Computed values

| compound | space group | case | functional | result |
|---|---|---|---|---|
| Bi2Sb2SeSTe4 | - | sheet | SCAN | ΔH_f -0.2 eV/atom |
| (100) tetragonal HfWTe8 surface | P422 | 19.8-Å-thick slab | PBE | surface formation energy 0.2 J/m² |
| trigonal GaAlN2 | P3m1 | boron dopant on a gallium site, on 1 of 9 sublattice sites | PBE | a-axis lattice constant 3.138 Å; lattice parameter c 5.085 Å; mean dopant–neighbour distance over the 4 closest atoms 1.663 Å; volumetric strain based on volume per atom -3.344 % |
| monoclinic Pt3Pd2 | C2/m | - | PBEsol | a-axis lattice constant 8.674 Å; b lattice parameter 3.897 Å; lattice parameter c 6.148 Å |